Calculated properties

| crystal | space group | theory | ΔE_mix vs. Ibam BeCl2 and Ibam BeBr2 [meV per atom] |
|---|---|---|---|
| Be1 Br1 Cl1 | Ima2, orthorhombic | r2SCAN+D3(BJ) | 2.455 |